hybrid DFT (HSE06) run on cristobalite-type BAsO4, boron interstitial (B_i) (remark: further charges may be stable) finished: transition level above valence band (+3/+1) = 1.68 eV, transition level below conduction band (+3/+1) = 5.18 eV, transition level above valence band (+1/0) = 4.64 eV, transition level below conduction band (+1/0) = 2.22 eV, transition level above valence band (0/-1) = 5.09 eV, transition level below conduction band (0/-1) = 1.77 eV